First-principles data

Crystal; Case; Functional; Remark; Result
pristine Ru(0001); "reaction Hf(NMe2)4 → Hf(NMe2)3* + NMe2* (Hf(NMe2)4 = tetrakis(dimethylamido)hafnium) at a full inhibitor layer of diethyl sulfide (bound by Et2S → C2H5S* + C2H5*; 2.5 per nm²), less one molecule per cell,, 1.57 nm² cell"; r²SCAN+rVV10; "not checked against measurements; the inhibitors move aside, over an unknown barrier; the top may be a constrained point on the way into the layer"; "apparent activation energy relative to the separated reactants -0.83 eV; activation barrier relative to the adsorbed state 0.44 eV; transition-state energy difference between the inhibited and uninhibited surfaces (inhibited − uninhibited, each at its best site) 2.36 eV"
amorphous SiO2 film surface with an areal OH density of 4.1/nm²; "reaction [C2H2N3]* + Ru(tmm)(CO)3 → [C2H2N3]Ru(tmm)(CO)2* + CO (Ru(tmm)(CO)3 = tricarbonyl(trimethylenemethane)ruthenium) at a full inhibitor layer of 1,2,4-triazole (bound by triazole + OH* → C2H2N3* + H2O; 3.4 per nm²), less one molecule per cell,, 1.45 nm² cell"; HSE06-D3(BJ)//r²SCAN+rVV10; "not checked against measurements; from a constrained structure, not a true saddle; one patch of a glass that a learned potential made; the slab has a lower form"; "apparent activation energy relative to the separated reactants 1.37 eV; activation barrier relative to the adsorbed state 2.06 eV"
amorphous Si3N4 with 4.3 NH2 and 4.3 NH per nm²; "reaction [C5H9O2]* + MoO2Cl2 → Cl* + [C5H9O2]MoO2Cl at a full inhibitor layer of pivalic acid (bound by tBuCOOH + NH2* → C5H9O2* + NH3; 3.4 per nm²), less one molecule per cell,, 1.16 nm² cell"; optB88-vdW//r²SCAN+rVV10; "not checked against measurements; from a constrained structure, not a true saddle; its edge-sharing tetrahedra may be unusually reactive; one patch of a glass that a learned potential made; the slab has a lower form"; "apparent activation energy relative to the separated reactants 0.25 eV; activation barrier relative to the adsorbed state 1.36 eV"
pristine W(110); "reaction [C5H14NSi]* + Hf(MeCp)2Me(OMe) → Me* + [C5H14NSi]Hf(MeCp)2(OMe)* (Hf(MeCp)2Me(OMe) = methoxo(methyl)bis(methylcyclopentadienyl)hafnium) at a full inhibitor layer of (dimethylamino)trimethylsilane (bound by SiMe3(NMe2) → SiC5H14N* + ½ H2; 2.0 per nm²), 1.48 nm² cell"; optB88-vdW//r²SCAN+rVV10; "not checked against measurements; from a constrained structure, not a true saddle"; "apparent activation energy relative to the separated reactants 1.53 eV; activation barrier relative to the adsorbed state 2.31 eV"
Al2O3 glass; reaction Al-O + NH3 → Al-NH2 + H-O of one molecule with one Al-O bond, at one 1.77 Å bond picked as typical, with the attacked Al bonded to 4 O, and the leaving O to 3 Al at angles of 115° and 118° to the bond; r²SCAN+rVV10; "barely checked against measurements; a learned potential made the glass; other bonds change too; probably about 0.2 eV too low, to judge by coupled cluster on molecules; the search is unsure in glasses with a metal; the attacked bond doesn't fully break; a higher saddle may lie on the way"; transition-state energy relative to the gas-phase molecule and pristine glass 2.41 eV